Computed values

Q: What does DFT (r2SCAN) give for CuAg4Ga4 in I4/mmm?
A: The Cu-3d N(E_F) per eV per Cu atom is 0.096, the Ag-4d N(E_F) per eV per Ag atom is 0.059, the Ga-4s N(E_F) per eV per Ga atom is 0.12 and the Ga-4p N(E_F) per eV per Ga atom is 0.32.

Task: estimate the r²SCAN+rVV10 result for La₃GaO in No. 221.
Answer: volume per atom 24.8 Å^3/atom